1. InAs (P4/mmm): GGA-PBEsol density of states N(E) averaged over approximately EF ± 0.2 eV 0.510 states/eV per atom, mean carrier speed at the Fermi energy 10.95 10⁵ m/s
2. LaFePtGe2 (I-4m2, No. 119), biaxially strained by +1.5% in the (001) plane: GGA-PBE density of states N(E) averaged over approximately EF ± 0.2 eV 0.830 states/eV per atom, spin polarization near the Fermi level -37.69 %, max. atomic spin moment ms 2.229 μB, strain energy 3.242 meV/atom, average in-plane stress (tensile positive) 2.064 GPa
3. PbSn (R-3m, No. 166), biaxially strained by +1.5% in the (10-10) plane: DFT-LDA density of states N(E) averaged over approximately EF ± 0.2 eV 0.490 states/eV per atom, mean carrier speed at the Fermi energy 14.18 10⁵ m/s, average in-plane stress (tensile positive) -0.136 GPa
4. Bi2RuFeO6 (R3, No. 146), biaxially strained by -0.5% in the (0001) plane: GGA-PBEsol (remark: doubtful) density of states N(E) averaged over approximately EF ± 0.2 eV 0.675 states/eV per atom, spin polarization near the Fermi level 22.94 %